Simulation summary

formula  space group  case  method  result
Mo7RhNi2  P3m1, trigonal  -  DFT (PBEsol)  density ρ 10.35 g/cm³; mean NN distance 2.657 angstrom; lattice constant a 2.712 angstrom; lattice parameter c 22.47 angstrom; avg. NN distance at the Mo site (12 neighbors) 2.747 angstrom
Be8CoIrAl2  P-4m2, tetragonal  -  r2SCAN meta-GGA  cell volume per atom 9 Å³/atom
Ca3NiVO6  R-3c, rhombohedral  -  MACE-MPA-0 (machine-learned potential)  lowest ω_opt(Γ) (< 0 if imaginary) 89.80 1/cm
Mg3Zn3S5Se  P1, triclinic  uniaxial strain ε = +1.2% along [100]  HSE06 hybrid DFT  calculated band gap 3.7 eV